Calculated properties

According to optB88-vdW//rev-vdW-DF2, MoCl5(ads) on Si-terminated t-MoSi2(112) with preadsorbed Si (16.9 nm⁻²) (1.24 nm² surface supercell) (remark: the same calculation in rev-vdW-DF2 missed its lab check on clean surfaces; the surface itself rearranges; the layer rearranges into a lower form than its reference; an adsorbed state may be short-lived; the layer has a lower arrangement that the search missed) has a ΔΔE_ads vs. clean surface (positive = weaker binding) of 0.26 eV.
According to optB88-vdW//rev-vdW-DF2, MoCl5 on Zn-precovered Mo(110) (14.3 Zn/nm²) (1.12 nm² surface supercell) (remark: the same calculation in rev-vdW-DF2 missed its lab check on clean surfaces; an adsorbed state may be short-lived; it may split as it lands) has a ΔΔE_ads vs. clean surface (positive = weaker binding) of 3.30 eV.